Computed values

elemental silicon-I, $\mathrm{Ga_{Si}}$–$\mathrm{In_{Si}}$ complex, charge -1, spin 1/2, about C3v symmetry, nucleus: Si with 4 Si at 2.34 to 2.36 Å, 6.19 Å from the atom with the most spin, mean of 3 alike
functional: HSE
remark: the isotropic part lacks core polarization
A$_{iso}$(²⁹Si): -14.6 MHz
anisotropic ²⁹Si hyperfine constant b (A∥ = a + 2b): -3.03 MHz